First-principles data

The etch step (*Si)2(*SiCl)SiCl → the surface without it + SiCl2(g) (SiCl2 leaving, with its neighbour's Cl) on Cl-terminated Si(100)-(2×1), one Cl per dimer atom (1.18 nm² surface cell) was studied in transition-state theory on rev-vdW-DF2//r²SCAN+rVV10 (remark: r2SCAN+rVV10 missed its lab check on barriers; for the first to leave a perfect terrace; the products lie above the transition state), where its log10 k for crossing the barrier at 25 °C (k in s⁻¹) equals -59.4, its log10 k for crossing the barrier at 250 °C (k in s⁻¹) equals -27.5 and its log10 k for crossing the barrier at 600 °C (k in s⁻¹) equals -10.5.

splitting of Rh(CH₂CHCH₂)₂* into co-products Rh(CH₂CHCH₂)* and CH₂CHCH₂* on the (111) face of rhodium was studied in r²SCAN+rVV10//rev-vdW-DF2 (remark: the same calculation in rev-vdW-DF2 missed its lab check; the slab's lower magnetic state isn't used), where its activation energy (E_a) relative to the adsorbed reactant state equals 0.34 eV.

the reaction NiCl₂(OH₂)(g) → NiCl₂(g) + H₂O(g) was studied in r²SCAN-D4//ωB97X-D3(BJ) (remark: not checked against measurements), where its bond strength (BDE, 0 K) equals 0.73 eV.

(Al, Ta) co-doped anatase TiO₂ (1 Al_Ti + 1 Ta_Ti in 16 f.u.) (zero-stress geometry, most favorable configuration found, SG Pmm2, directions from the ideal anatase cell, a ≤ b) was studied in PBEsol on r²SCAN+rVV10 geometries (remark: this method missed its lab check), where its optical dielectric constant ε_opt (E ∥ a) equals 6.49, its high-frequency dielectric constant along b equals 6.49 and its clamped-ion dielectric constant in the c direction equals 5.96.

Within harmonic transition-state theory on r²SCAN+rVV10//rev-vdW-DF2, CH₃CH₂CH₂CH_ad → CH₃CH₂CH₂C_ad + H_ad on the (010) facet of ScSi terminated by both Sc and Si (axis lengths c < a < b) (remark: the same calculation in rev-vdW-DF2 missed its lab check on barriers; the program warned about an electronic state) is found to have a log10 k_f(200 °C) in s⁻¹ of 4.2, a log10 k_f(300 °C) in s⁻¹ of 5.8, a log10 k_f(400 °C) in s⁻¹ of 6.8 and a log10 of the reverse reaction rate per site in s⁻¹ at unit coverages and 300 °C of 3.4.

Within r²SCAN + T-matrix and Boltzmann transport, O on P's site in zinc-blende GaP (F-43m) (charge +1, no free-carrier scattering, 1e20 defects/cm³) (remark: this method missed its lab check on dopants that give free carriers) is found to have a mean inverse phonon lifetime at 0.5 THz from the defect mass difference alone of 0.00041 ns⁻¹, a mean inverse phonon lifetime at 1 THz from the defect mass difference alone of 0.0070 ns⁻¹, a mean inverse phonon lifetime at 1.5 THz from the defect mass difference alone of 0.039 ns⁻¹, a mean inverse phonon lifetime at 2 THz from the defect mass difference alone of 0.15 ns⁻¹ and a mean inverse phonon lifetime at 3 THz from the defect mass difference alone of 1.4 ns⁻¹.

CH₃C(CH₂)CH₂ adsorbed on RhAl(110) exposing both Al and Rh atoms was studied in rev-vdW-DF2, where its minimum adsorbate–surface C–Rh distance equals 2.20 Å and its longest C–C bond in the adsorbed species equals 1.51 Å.

Within HSE06 (relaxed in HSE06), O interstitial in 3:2:1 (In:Ga:Zn) amorphous In-Ga-Zn oxide (at a site where it rests at charge 0 as a peroxide ion, with O bonded to Ga at 1.94 Å, Ga at 2.00 Å, and O bonded to Zn at 1.97 Å, Zn at 2.35 Å) (remark: a learned potential made the glass; not checked against measurements, and a related check on crystals missed; one site in one model) is found to have a U_eff of -0.34 eV.

the reaction Ir(CH2CHCH2)* + O* → Ir(CH2CHCH)* + OH* on Ir(111) was studied in optB88-vdW//rev-vdW-DF2 (remark: the same calculation in rev-vdW-DF2 missed its lab check), where its E_a relative to separately adsorbed reactants equals 1.44 eV.

A Si atom (bonded to 3 Cl and Si, and to 2 O of the surface) of intact adsorbed Si2Cl6 on hydroxylated m-HfO₂(1̄11) slab with 2.3 singly coordinated and 2.3 bridge-bonded OH groups per nm² of surface (coverage = 0.76/nm2) was studied in r²SCAN ΔSCF on r²SCAN+rVV10 geometries (remark: not checked against measurements; partly dissociated, with a bond stretched by over 18%; at best metastable, as a reacted form is lower), where its Si 2p3/2 core-electron binding energy shift (ΔCEBE) relative to Si bound to 3 Cl and Si in an isolated Si₂Cl₆ molecule equals -1.92 eV, its initial-state Si 2p3/2 binding energy shift with respect to Si bound to 3 Cl and another Si in gaseous Si₂Cl₆ equals -0.71 eV and its ΔBE_final-state(Si 2p3/2) vs. Si bonded to 3 Cl and Si in Si₂Cl₆(g) equals -1.21 eV.

Within optB88-vdW on rev-vdW-DF2 geometries, an ordered monolayer of the alkyne C14H26 (R-C≡CH → RCC* + ½ H2, R = dodecyl) on (100) face of bare copper (areal density 3.94 nm⁻², 1-molecule supercell) (remark: this kind of calculation missed its lab check; such changes were mostly too negative; noisy by about 0.05 eV) is found to have a ΔΦ of -1.51 eV.

Within r²SCAN-D4//ωB97X-D3(BJ), dissociative ionization of gaseous Ir(PF₃) by electron impact yielding Ir⁺ + PF₃ + 2 e⁻ (remark: not checked against measurements; a ground state's spin is unsure) is found to have a thermodynamic threshold energy at 0 K of 11.67 eV.